First-principles data

We ran DFT-LDA on HfO4V (Pc) and found that its net spin moment is 0.17 μ_B/atom.
We ran GGA-PBEsol on NdInOS (P4/nmm) and found that its net spin moment is 0.70 μ_B/atom.